A 2D form of α-ZrI2 (P21/m) (layer count 1) was studied in rVV10, where its m_h* (harmonic average over directions) equals 1.059 m_0.
Within PBEsol, Fr2RbNbTe4 (I-42m) is found to have a m_h* (harmonic average over directions) of 0.969 m_0, a stiffness matrix element C11 of 26.13 GPa, a stiffness matrix element C12 of 3.96 GPa, a stiffness matrix element C13 of 3.54 GPa and a stiffness matrix element C33 of 24.51 GPa.
TiP2S6 (R3) was studied in EV93, where its m_h* (harmonic average over directions) equals 1.421 m_0.
Within PBEsol, Al3GaSbAs3 (R3m) is found to have a m_h* (harmonic average over directions) of 0.158 m_0, a Hill shear modulus of 36.78 GPa, a modulus of elasticity (Hill average) of 93.06 GPa, a frequency of the highest optical mode at Γ in the computed cell of 368.2 cm⁻¹, a ΔE_mix vs. P-43m Al3GaSb4 and P-43m Al3GaAs4 of 26.61 meV/atom and a VRH Poisson's ratio of 0.265.